First-principles data

## bare TiN(100) versus amorphous Si3N4 with 4.3 NH2 and 4.3 NH per nm², initial uptake of bis(ethylcyclopentadienyl)ruthenium after the inhibitor butylamine (100 Pa; a full layer wherever it stays), precursor at 10 Pa
transition-state theory on optB88-vdW//r2SCAN+rVV10 (no better than guessing on published processes) results
remark: r2SCAN+rVV10 missed its lab check on sticking probabilities; first steps on ideal surfaces, not a film's selectivity; one patch of a glass that a learned potential made; the slab has a lower form; this approach missed its lab check on selectivity; uptake on Si3N4 is rough; uptake on TiN(100) is rough
log10 of the uptake rate on TiN(100) over that on Si3N4 (250 °C): -10.8
log10 of the uptake rate on TiN(100) over that on Si3N4 (350 °C): -7.5